r2SCAN meta-GGA predicts that a silicon-on-carbon substitution (next to 3 Nb and 2 Ta) in hexagonal ordered Ta0.5Nb0.5C (P-6m2) (on 1 of 16 sublattice sites) (remark: doubtful) has a density of states within about 0.4 eV of the Fermi level of 0.364 states/eV per atom.

DFT (PBEsol) predicts that a niobium-on-titanium substitution (next to 1 Pd and 13 Ti) in tetragonal Ti4Pd (I4/mmm) (on 1 of 20 sublattice sites) has a density of states within about 0.4 eV of the Fermi level of 1.235 states/eV per atom.

HISS gives a neutral boron-site vacancy in tetragonal Y2Pt2Pd4B (I4/mmm) (36-atom host supercell) a density of states within about 0.4 eV of the Fermi level of 0.176 states/eV per atom.

HSE06 hybrid DFT gives cubic AgTeF6 (Fm-3m) a density of states within about 0.4 eV of the Fermi level of 0.148 states/eV per atom.

GAM gives monoclinic Pd6Ag5Sn (P2/m) a density of states within about 0.4 eV of the Fermi level of 0.272 states/eV per atom.

r2SCAN meta-GGA gives tetragonal La2H5 (I4_1/amd) a density of states within about 0.4 eV of the Fermi level of 0.169 states/eV per atom.

HSE06 hybrid DFT gives tetragonal Sc2TaCo3 (P4/mmm) (remark: doubtful: the cell isn't fully relaxed) a density of states within about 0.4 eV of the Fermi level of 0.369 states/eV per atom, a spin polarisation near the Fermi level of 51.70 % and a largest spin moment on one atom of 1.654 μB.

TM gives Mg4PdBi (C2/c) a density of states within about 0.4 eV of the Fermi level of 0.350 states/eV per atom.

HSE06 hybrid DFT gives Rh3Co (P63/mmc) a density of states within about 0.4 eV of the Fermi level of 0.669 states/eV per atom, a spin polarisation near the Fermi level of -20.75 % and a largest spin moment on one atom of 2.468 μB.

MS-PBEl predicts that P substituting for C (site 3 of 4) in Hf2Ti3Nb3C4 (P3m1) (1 in 16) has a density of states within about 0.4 eV of the Fermi level of 0.655 states/eV per atom.

DFT (PBEsol) predicts that a titanium-on-tantalum substitution (site 1 of 2) in hexagonal Ta4AlB10 (P6/mmm) (x_Ti = 25%) has a density of states within about 0.4 eV of the Fermi level of 0.207 states/eV per atom.

r2SCAN meta-GGA predicts that an indium-on-tin substitution (site 2 of 2) in monoclinic ZrNbSn2S8 (Pm) (on 1 of 8 sublattice sites) has a density of states within about 0.4 eV of the Fermi level of 0.194 states/eV per atom.

r2SCAN+rVV10 predicts that trigonal Nb2CSe2 (P-3m1) has a density of states within about 0.4 eV of the Fermi level of 0.246 states/eV per atom.

r2SCAN meta-GGA gives Er substituting for Mo in beta-MoGe2 (I4/mmm) (1 in 9) (remark: doubtful) a density of states within about 0.4 eV of the Fermi level of 0.331 states/eV per atom.

MGGAC predicts that a neutral Si-on-Sn antisite (next to 1 Si and 3 Sn) in Sn2GeSi (P63mc) (32-atom cell) has a density of states within about 0.4 eV of the Fermi level of 0.105 states/eV per atom.

DFT (PBEsol) gives neutral interstitial aluminum in trigonal LaAl2Si2 (P-3m1) (45-atom host supercell) a density of states within about 0.4 eV of the Fermi level of 0.349 states/eV per atom.